First-principles data

1. clean (110) facet of Mo, methoxytrimethylsilane adsorbed, 1.12 nm² surface unit cell: transition-state theory on rev-vdW-DF2//r2SCAN+rVV10 (remark: this method missed its lab check on desorption) Arrhenius activation energy of molecular desorption at 250 °C 0.79 eV, log10 of the molecular desorption rate constant in s⁻¹ at 150 °C 8.5, log10 of the molecular desorption rate constant in s⁻¹ at 250 °C 10.4, log10 of the molecular desorption rate constant in s⁻¹ at 350 °C 11.6, log10 of the molecular desorption rate constant in s⁻¹ at 450 °C 12.4
2. clean (0001) facet of Ru, tetrakis(dimethylamido)hafnium adsorbed, 1.01 nm² surface unit cell: transition-state theory on r2SCAN+rVV10 (remark: crowded by its periodic images) Arrhenius activation energy of molecular desorption at 250 °C 3.99 eV, log₁₀ of the Arrhenius prefactor for desorption of the intact molecule, in s⁻¹, at 250 °C 23.6, log10 of the molecular desorption rate constant in s⁻¹ at 150 °C -23.9, log10 of the molecular desorption rate constant in s⁻¹ at 250 °C -14.8, log10 of the molecular desorption rate constant in s⁻¹ at 350 °C -8.6, log10 of the molecular desorption rate constant in s⁻¹ at 450 °C -4.2
3. amorphous SiO2 with 4.1 OH per 100 Å² of surface, HfCl4 adsorbed on a full inhibitor layer of trimethoxy(phenyl)silane (bound by SiPh(OMe)3 + H* → SiC8H11O2* + CH4O; 2.1 per nm²), 1.45 nm² surface unit cell: transition-state theory on rev-vdW-DF2//r2SCAN+rVV10 (remark: not checked against measurements; one patch of a glass that a learned potential made; the slab has a lower form; with estimated vibrations) Arrhenius activation energy of molecular desorption at 250 °C 1.06 eV, log10 of the molecular desorption rate constant in s⁻¹ at 150 °C 6.1, log10 of the molecular desorption rate constant in s⁻¹ at 250 °C 8.5, log10 of the molecular desorption rate constant in s⁻¹ at 350 °C 10.2
4. amorphous Si3N4 with 4.3 NH2 and 4.3 NH per nm², H2O adsorbed on a full inhibitor layer of trichloro(propyl)silane (bound by Si(nPr)Cl3 + H* → SiC3H7Cl2* + HCl; 2.6 per nm²), 1.16 nm² cell: transition-state theory on optB88-vdW//r2SCAN+rVV10 (remark: r2SCAN+rVV10 missed its lab check on layers' densities and losses; one patch of a glass that a learned potential made; the slab has a lower form) Arrhenius activation energy of molecular desorption at 250 °C 0.25 eV, log10 of the molecular desorption rate constant in s⁻¹ at 150 °C 12.0, log10 of the molecular desorption rate constant in s⁻¹ at 250 °C 12.6, log10 of the molecular desorption rate constant in s⁻¹ at 350 °C 13.0
5. amorphous Al2O3 with 7.2 OH per 100 Å² of surface, BCl3 adsorbed, 1.11 nm² surface unit cell: transition-state theory on optB88-vdW//r2SCAN+rVV10 (remark: not checked against measurements; includes a surface proton's move; one patch of a glass that a learned potential made; the slab has a lower form) Arrhenius activation energy of molecular desorption at 250 °C 1.57 eV, log10 of the molecular desorption rate constant in s⁻¹ at 150 °C -1.5, log10 of the molecular desorption rate constant in s⁻¹ at 250 °C 2.1, log10 of the molecular desorption rate constant in s⁻¹ at 350 °C 4.5, log10 of the molecular desorption rate constant in s⁻¹ at 450 °C 6.2
6. clean (110) facet of W, MoF6 adsorbed on a full inhibitor layer of acetylacetone (enol) (bound by Hacac → C5H7O2* + ½ H2; 2.7 per nm²), less one molecule per cell,, 1.48 nm² surface unit cell: transition-state theory on r2SCAN+rVV10 (remark: not checked against measurements; with estimated vibrations) Arrhenius activation energy of molecular desorption at 400 °C 3.85 eV, log₁₀ of the Arrhenius prefactor for desorption of the intact molecule, in s⁻¹, at 400 °C 16.6, log10 of the molecular desorption rate constant in s⁻¹ at 250 °C -20.5, log10 of the molecular desorption rate constant in s⁻¹ at 400 °C -12.2, log10 of the molecular desorption rate constant in s⁻¹ at 550 °C -7.0
7. amorphous HfO2 with 6.7 OH per nm², (cyclopentadienyl)tris(dimethylamido)hafnium adsorbed on a full inhibitor layer of ethanol (bound by EtOH + OH* → C2H5O* + H2O; 5.9 per nm²), 1.19 nm² cell: transition-state theory on HSE06-D3(BJ)//r2SCAN+rVV10 (remark: not checked against measurements; one patch of a glass that a learned potential made; with estimated vibrations) Arrhenius activation energy of molecular desorption at 250 °C 0.74 eV, log10 of the molecular desorption rate constant in s⁻¹ at 150 °C 10.3, log10 of the molecular desorption rate constant in s⁻¹ at 250 °C 12.0